BaRhAg2In4 [R-3m] was studied in PET-OMat-S (machine-learned potential), where its modulus of rigidity (Hill average) equals 18.03 GPa, its isotropic Young's modulus in the Voigt–Reuss–Hill (VRH) scheme equals 48.40 GPa, its C11 equals 95.22 GPa, its C12 equals 48.39 GPa, its C13 equals 33.75 GPa and its C33 equals 58.32 GPa.
A neutral Sb vacancy (site 1 of 5) in Ga4AlSb5 [Cm] (30-atom cell) was studied in GGA-PBEsol, where its average outward displacement of the defect's nearest neighbors equals -0.513 angstrom and its largest atomic shift in the host crystal equals 0.790 angstrom.